Task: estimate the transition-state theory on r²SCAN+rVV10 result for MoO2Br2 adsorbed on a full inhibitor layer of bis(dimethylamino)dimethylsilane (bound by SiMe2(NMe2)2 → SiC4H12N* + C2H6N*; 1.1 per nm²) on bare TiN(100) (1.78 nm² cell, gas at 10 Pa) (remark: not checked against measurements; with estimated vibrations).
Answer: base-10 logarithm of the equilibrium fractional coverage of the intact adsorbate at 400 °C, without reactions 0.0

Task: estimate the transition-state theory on ωB97M-V//r²SCAN+rVV10 result for butanal adsorbed on amorphous TiO2 with 4.1 OH per nm² (1.46 nm² cell, gas at 10 Pa) (remark: not checked against measurements; one patch of a glass that a learned potential made).
Answer: base-10 logarithm of the equilibrium fractional coverage of the intact adsorbate at 250 °C, without reactions -2.5

Q: What does transition-state theory on r²SCAN+rVV10 give for tricarbonyl(trimethylenemethane)ruthenium adsorbed on a full inhibitor layer of ethanol (bound by EtOH → C2H5O* + ½ H2; 5.9 per nm²) on bare Mo(110) (1.54 nm² cell, gas at 10 Pa) (remark: not checked against measurements; it binds more strongly between the inhibitors; with estimated vibrations)?
A: The base-10 logarithm of the equilibrium fractional coverage of the intact adsorbate at 250 °C, without reactions is -9.8.

Task: estimate the transition-state theory on r²SCAN+rVV10 result for octylphosphonic acid adsorbed on a-SiO2 with an OH site density of 4.1 sites/nm² (2.90 nm² cell, gas at 10 Pa) (remark: not checked against measurements; one patch of a glass that a learned potential made; the slab has a lower form).
Answer: base-10 logarithm of the equilibrium fractional coverage of the intact adsorbate at 250 °C, without reactions -0.7

Task: estimate the transition-state theory on rev-vdW-DF2//r²SCAN+rVV10 result for bis(cyclopentadienyl)dihydridomolybdenum adsorbed on bare (001) face of TiSi2 in the C54 structure (Strukturbericht notation) (1.57 nm² cell, gas at 10 Pa) (remark: not checked against measurements; the adsorbed molecule has a nearly broken bond; the slab has a lower form).
Answer: base-10 logarithm of the equilibrium fractional coverage of the intact adsorbate at 250 °C, without reactions 0.0

Task: estimate the transition-state theory on rev-vdW-DF2//r²SCAN+rVV10 result for tetrakis(dimethylamido)hafnium adsorbed on a full inhibitor layer of ethanethiol (bound by EtSH → C2H5S* + ½ H2; 6.1 per nm²) on clean copper (111) surface (1.48 nm² cell, gas at 10 Pa) (remark: not checked against measurements; with estimated vibrations).
Answer: base-10 logarithm of the equilibrium fractional coverage of the intact adsorbate at 250 °C, without reactions -11.9

Task: estimate the transition-state theory on r²SCAN+rVV10 result for (cyclopentadienyl)tris(dimethylamido)hafnium adsorbed on a full inhibitor layer of aniline (bound by aniline → C6H6N* + ½ H2; 1.9 per nm²) on clean ruthenium (0001) surface (1.57 nm² cell, gas at 10 Pa) (remark: not checked against measurements; with estimated vibrations).
Answer: base-10 logarithm of the equilibrium fractional coverage of the intact adsorbate at 250 °C, without reactions -5.0

Task: estimate the transition-state theory on rev-vdW-DF2//r²SCAN+rVV10 result for MoO2Cl2 adsorbed on a full inhibitor layer of (dimethylamino)trimethylsilane (bound by SiMe3(NMe2) + H* → SiC3H9* + C2H7N; 2.5 per nm²), less one molecule per cell, on a-HfO2 with an OH site density of 6.7 sites/nm² (1.19 nm² cell, gas at 10 Pa) (remark: not checked against measurements; one patch of a glass that a learned potential made; with estimated vibrations).
Answer: base-10 logarithm of the equilibrium fractional coverage of the intact adsorbate at 400 °C, without reactions -5.6

Q: What does transition-state theory on r²SCAN+rVV10 give for tricarbonyl(trimethylenemethane)ruthenium adsorbed on H-terminated Si0.5Ge0.5(100)-(2×1) (one H per dimer atom) (1.22 nm² cell, gas at 10 Pa) (remark: not checked against measurements; one random arrangement of the alloy)?
A: The base-10 logarithm of the equilibrium fractional coverage of the intact adsorbate at 250 °C, without reactions is -9.6.

Task: estimate the transition-state theory on optB88-vdW//r²SCAN+rVV10 result for Mo(CO)6 adsorbed on a full inhibitor layer of hexafluoroacetylacetone (enol) (bound by Hhfac + OH* → C5HO2F6* + H2O; 2.7 per nm²), less one molecule per cell, on a-Al2O3 with an OH site density of 7.2 sites/nm² (1.11 nm² cell, gas at 10 Pa) (remark: not checked against measurements; one patch of a glass that a learned potential made; the slab has a lower form; with estimated vibrations).
Answer: base-10 logarithm of the equilibrium fractional coverage of the intact adsorbate at 250 °C, without reactions -6.6

Task: estimate the transition-state theory on optB88-vdW//r²SCAN+rVV10 result for MoCl5 adsorbed on a full inhibitor layer of aniline (bound by aniline + OH* → C6H6N* + H2O; 2.3 per nm²) on hydroxylated monoclinic ZrO2(-111), with 4.5 bridging OH per nm² (1.33 nm² cell, gas at 10 Pa) (remark: not checked against measurements; with estimated vibrations).
Answer: base-10 logarithm of the equilibrium fractional coverage of the intact adsorbate at 400 °C, without reactions -0.3

Q: What does transition-state theory on HSE06-D3(BJ)//r²SCAN+rVV10 give for tricarbonyl(cycloheptatriene)molybdenum adsorbed on a full inhibitor layer of butanal (bound by butanal → C4H8O*; 0.9 per nm²) on amorphous Si3N4 with 4.3 NH2 and 4.3 NH per nm² (1.16 nm² cell, gas at 10 Pa) (remark: not checked against measurements; one patch of a glass that a learned potential made; the slab has a lower form; with estimated vibrations)?
A: The base-10 logarithm of the equilibrium fractional coverage of the intact adsorbate at 250 °C, without reactions is -5.1.

Q: What does transition-state theory on r²SCAN+rVV10 give for HfCl4 adsorbed on a full inhibitor layer of bis(dimethylamino)dimethylsilane (bound by SiMe2(NMe2)2 → SiC6H17N2* + ½ H2; 0.7 per nm²) on clean cobalt (0001) surface (1.47 nm² cell, gas at 10 Pa) (remark: not checked against measurements; with estimated vibrations)?
A: The base-10 logarithm of the equilibrium fractional coverage of the intact adsorbate at 250 °C, without reactions is 0.0.

Q: What does transition-state theory on HSE06-D3(BJ)//r²SCAN+rVV10 give for (cyclopentadienyl)trimethoxohafnium adsorbed on amorphous MoO3 with 4.1 × 10¹⁴ OH/cm² (model of Mo native oxide) (1.46 nm² cell, gas at 10 Pa) (remark: not checked against measurements; includes a rearrangement of the surface; one patch of a glass that a learned potential made)?
A: The base-10 logarithm of the equilibrium fractional coverage of the intact adsorbate at 250 °C, without reactions is -4.5.

Q: What does transition-state theory on ωB97M-V//r²SCAN+rVV10 give for bis(ethylcyclopentadienyl)ruthenium adsorbed on a full inhibitor layer of bis(dimethylamino)dimethylsilane (bound by SiMe2(NMe2)2 + H* → SiC4H12N* + C2H7N; 3.1 per nm²), less one molecule per cell, on a-Ta2O5 with an OH site density of 4.7 sites/nm² (1.27 nm² cell, gas at 10 Pa) (remark: not checked against measurements; one patch of a glass that a learned potential made; the slab has a lower form; with estimated vibrations)?
A: The base-10 logarithm of the equilibrium fractional coverage of the intact adsorbate at 250 °C, without reactions is -7.0.

Task: estimate the transition-state theory on rev-vdW-DF2//r²SCAN+rVV10 result for MoCl5 adsorbed on a full inhibitor layer of butanethiol (bound by BuSH → C4H9* + S* + ½ H2; 2.7 per nm²) on clean tungsten (110) surface (1.48 nm² cell, gas at 10 Pa) (remark: not checked against measurements; the inhibitors move aside, over an unknown barrier; with estimated vibrations).
Answer: base-10 logarithm of the equilibrium fractional coverage of the intact adsorbate at 400 °C, without reactions 0.0